First-principles data

DFT-r2SCAN predicts that BiBO3 (P21/c) has a bulk modulus of 62 GPa.

Experiment gives SiC (4H, P63mc) a band gap of 3.26 eV (300 K). DFT-HSE06 gives SiC (C2/c) a calculated band gap of 3.25 eV.

r²SCAN+D4 predicts that Bi2Te3 (P-3m1) has a barrier to sliding of 2.27 meV/Å² and a barrier to sliding, at the harder gap if there are two of 2.27 meV/Å².

DFT-r2SCAN predicts that NbRbTeO6 (Ima2) has a formation energy of -2.08 eV per atom.

RPBE gives the (001) surface of Mo3C (P4/nmm) (slab: large) an adsorption energy of CO by RPBE of -1.01 eV.

DFT-r2SCAN gives ZrGa18Lu17O53N (P3m1) a magnetic moment of 0.00 μB per atom.

DFT-PBEsol predicts that a hydrogen interstitial defect in Al8Re9Si10 (I4mm) has a binding energy of one added H atom of -1.38 eV, a volume that one added H atom takes up of 3.5 Å³ and a change of the cell's net moment with one H atom added of 0.00 μB.

DFT-r2SCAN gives BaIr2P4 (I4/mmm) a magnetic moment of 0.00 μB per atom.